DFT results

With r²SCAN, we obtain for a free-standing [010] nanowire (d = 1.33 nm) of iridium monosilicide [Pnma] (32 atoms/cell, cell formula Ir$_{16}$Si$_{16}$) an average relaxation-induced bond strain with respect to the ideal as-cut geometry of -1.2 % and a max. NW cross-sectional width (nucleus to nucleus) of 13.1 Å.
With r²SCAN on HSE06 geometries, we obtain for Hf on Al's site next to interstitial H in alpha-Al2O3 [R-3c] (charge -1, spin 1/2, about C1 symmetry, nucleus: Al with 6 O at 1.84 to 2.00 Å, 3.45 Å from the atom with the most spin) a ²⁷Al nuclear quadrupole coupling constant (NQCC) of -5.21 MHz and a Voronoi spin population of the atom of 0.003 electrons.